Computed values

formula, symmetry, functional, result
Li3MgO, R-3m, HSE06 hybrid DFT, calculated E_gap 0.00 eV
YPt2Cu2, I4/mmm, MACE-MPA-0 (machine-learned potential), single-crystal elastic constant C44 32.40 GPa; Poisson's ratio (Hill) 0.386; longitudinal sound velocity v_l (polycrystalline) 3.792 km s⁻¹; transverse acoustic velocity v_T in polycrystalline form 1.636 km s⁻¹; elastic Debye temperature θ_D 211.7 K